{"formula": "adsorbate-free W(110)", "case": "surface W atom (bonded to 10 W, and to 2 O and Mo of the adsorbate; 0.1 Å above the adsorbate-free surface's top heavy atom) beside intact adsorbed MoO2Cl2, coverage 0.88 per nm²", "xc": "r2SCAN ΔSCF on r2SCAN+rVV10 geometries", "remark": "its lab check passed, but had no case like this; partly dissociated, with a bond stretched by over 18%; at best metastable, as a reacted form is lower", "BE(W 4f7/2) relative to the Fermi edge with single-line experimental calibration [eV]": 31.62, "EB(W 4f7/2) − EB(substrate W 4f7/2) [eV]": 0.23, "W 4f7/2 core-level shift excluding final-state screening, relative to the same line of the substrate [eV]": 0.38, "final-state contribution to the W 4f7/2 core-level shift relative to the substrate peak [eV]": -0.15}